At the r2SCAN+rVV10 level, Cu<sub>2</sub>Hg<sub>3</sub>BeAl<sub>2</sub>Te<sub>8</sub> in P-4 shows a crystallographic density D<sub>x</sub> of 6.48 g/cm3, an energy relative to competing phases of 14 meV per atom and a crystal binding energy relative to isolated atoms of 2.92 eV per atom.